DFT results

[r2SCAN on r2SCAN+rVV10 geometries] adsorbate-free Cu(111), O atom (bonded to H and P; one of 2 alike) of intact adsorbed BuPO3H2, surface concentration Γ = 0.67 nm⁻²: Bader charge of O (ground state) = -1.46 e, Bader charge of O (with the core hole, counting its charge) = -0.95 e, adsorbate's gain of Bader electrons with the core hole (which overstates the charge transfer) = 0.47, range of the initial-state O 1s shifts over the like atoms (highest less lowest) = 0.30 eV
[HSE06 ΔSCF on r2SCAN geometries] amorphous indium zinc oxide with an atomic In:Zn ratio of 1:2, In atom (neighbours O at 2.12, 2.14, 2.15, 2.30 and 2.34 Å; nearest metal Zn at 3.18 Å), quenched sample no. 7, free of defects (remark: not checked against measurements; a learned potential made the glass): core-level In 3d binding-energy shift (relative to its element's mean in the defect-free film) = 0.55 eV
[RPBE] C diffusion along the bcc W Σ5[001](210) STGB (remark: the same calculation in r2SCAN missed its lab check; may depend on the cell's width): migration barrier of the interstitial C (along [001]) = 1.06 eV
[ωB97M-V/SMD//B3LYP-D4] first transition state in the aqueous oxidation of the Ge-Si bond of GeH2F-SiH3 (a cluster model of SiGe) by peracetic acid, 3 further explicit waters, etchant at 1 mol/L, multistep oxidation; at this point: Si-O forms: Ge-Si Wiberg bond order (bond to the leaving group) = 0.93, intrinsic atomic orbital charge on the central Ge = 0.68 e, intrinsic atomic orbital charge on the leaving Si = 0.51 e
[HSE06] beta-gallium oxide, beryllium–germanium complex (Be_{Ga}–Ge_{Ga}), charge +1, spin 1/2, on the Ga site with 4 O at a mean 1.84 Å and the Ga site with 4 O at a mean 1.84 Å, about C1 symmetry, nucleus: Be with 4 O at 1.60 to 1.90 Å, part of the defect, 1.9 Å from the atom with the most spin: isotropic ⁹Be hyperfine coupling a = 2.51 MHz, axial ⁹Be hyperfine coupling b (A∥ = a + 2b) = -1.14 MHz, quadrupole coupling eQVzz/h of ⁹Be = 1.11 MHz, field-gradient asymmetry η = 0.45, net spin on the atom (in its Voronoi cell) = -0.006 electrons, net s spin on the atom (in its PAW sphere) = -0.002 electrons
[r2SCAN+rVV10//rev-vdW-DF2] Rh(hfac)(CO)2 adsorbed on Rh(111) precovered with 7.6 H per nm², 1.57 nm² cell, hfac: hexafluoroacetylacetonate (remark: the same calculation in rev-vdW-DF2 missed its lab check on clean surfaces; the slab's lower magnetic state isn't used): adsorption energy (negative if bound) = -3.89 eV, change in adsorption energy from the clean surface (positive if weaker) = 0.36 eV
[r2SCAN with HSE06 band edges] Al8SbAs7 in F-43m, B on Al's site, an ordered alloy, on the 16e site with 3 As + 1 Sb neighbours at a mean 2.49 Å: only stable charge = 0.00 e
[r2SCAN] Ta at the Σ9 (114)[1-10] symmetric tilt grain boundary in fcc Ir, most stable site, one solute atom per 1.25 nm²: shortest Ta-Ir distance from the solute = 2.67 Å, Bader charge of the Ta solute = 1.78 e, Voronoi volume of the Ta solute = 15.4 Å³
[LAK on r2SCAN geometries] bulk AlAs (F-43m) in which 1.56% of the arsenic sites are occupied by sulfur (impurity density 3.4×10²⁰ cm⁻³), periodic dopants in charge state q = 0, undoped lattice parameters from r2SCAN, w/o SOC (remark: not checked against measurements): Fermi level above the conduction band edge (undoped host with as many electrons in jellium) = 0.198 eV
[HSE06] P21/c-phase Hf₀.₅Zr₀.₅O₂ with 6.25% of the cation sites taken by Y and 3.12% of the anion sites taken by H, 0 GPa, Hf₁₅Zr₁₅Y₂O₆₂H₂ quasirandom supercell, single configuration (remark: not checked against measurements): calculated band gap (counting any defect levels) = 5.53 eV
[HISS] Ga on Hf's site near the interface of amorphous HfO2 on amorphous InGa3Zn2O8, 1.5 Å into the amorphous HfO2 from interface 2, at a site bonded to 6 O (remark: one site in one model; a metastable level in HSE06; includes a wider rearrangement of the stack; involves a charge at which the stack's own anions bond to each other; the same calculation in HSE06 missed its lab check): transition level above valence band of amorphous InGa3Zn2O8 (+1/0) = 1.92 eV
[B3LYP-D4/C-PCM with 12 explicit outer waters] aqueous [Y(C3H3O4)(H2O)7]²⁺, square antiprismatic, singlet, ligand bound by 1 carboxyl O, protonated at carboxyl O; ligand, in any protonation state: malonate: mean bond length from Y to the ligand's carboxyl O = 2.339 Å, mean bond length from Y to water = 2.422 Å, number of hydrogen bonds donated to the outer waters = 11, number of hydrogen bonds accepted from the outer waters = 4